Computed values

| Crystal | Space group | Functional | Bulk modulus K [GPa] | experimental value |
|---|---|---|---|---|
| Ba4TiIr2O12 | R-3m | r2SCAN | 69 | - |
| MnCrBO$_4$ | Pnma | r2SCAN+U | 201 | - |
| Mn3FeIr2 | Amm2 | r2SCAN | 166 | - |
| NaMoO2 | R-3m | r2SCAN | 134 | - |
| fluorite-type CoSi2 | Fm-3m | PBEsol | 196 | CoSi2 (Fm-3m): bulk modulus = 158 GPa (298 K, 660 A film on Si(100), from fitted C11 and C12, Brillouin scattering) |
| elpasolite Rb2KScF6 | Fm-3m | r2SCAN | 39 | - |
| Cd$_5$Te$_4$Se | P3m1 | r2SCAN+rVV10 | 44 | - |
| SrY$_2$Te$_4$ | Pnma | r2SCAN+rVV10 | 45 | - |